| formula | system | theory | remark | result |
|---|---|---|---|---|
| atomic H adsorbed on Si-terminated tetragonal MoSi2(112) precovered with 7.3 Si per nm² | 1.24 nm² cell | rev-vdW-DF2 | the surface itself rearranges; the layer rearranges into a lower form than its reference; the search may have missed a lower arrangement of the layer | shortest H–Si bond length between adsorbate and surface 1.51 Å |
| L21 Cu2TiAl | - | DFT-HSE06 | not checked against measurements | spin-summed Fermi surface area 26.5 Å⁻²; average carrier speed at the Fermi level 6.78 ×10⁵ m/s; density of states at the Fermi level 0.325 states/(eV atom) |
| non-crystalline RuO2 skin on Ru(0001) carrying 3.8 OH groups per nm² (native oxide of ruthenium, modelled) | reaction BuPO3H2 → O2P(OH)Bu* + H* (by O-H scission; BuPO3H2 = butylphosphonic acid), in-plane cell area 1.57 nm² | rev-vdW-DF2//r2SCAN+rVV10 | r2SCAN+rVV10 missed its lab check on barriers; a lower path may exist; a lower, reacted state exists; a structure isn't fully relaxed; its electronic state is in doubt; one patch of a glass that a learned potential made | barrier height measured from the adsorbed state 0.23 eV |
| gas-phase dissociation n-C5H12 → CH3CHCH2CH2CH3 + H | parent molecule: pentane | ωB97M-V//ωB97X-D3(BJ) | not checked against measurements | D_0 4.16 eV |